formula; system; method; remark; on-site force constant of Sb (softest direction) [eV/Å²]; on-site force constant of Sb (intermediate direction) [eV/Å²]; on-site force constant of Sb (stiffest direction) [eV/Å²]
zincblende BP; Sb at the B position (Sb_B), charge state q = 0; HSE; rough, as its electronic state depends on the k-points; 20.3; 21.3; 21.3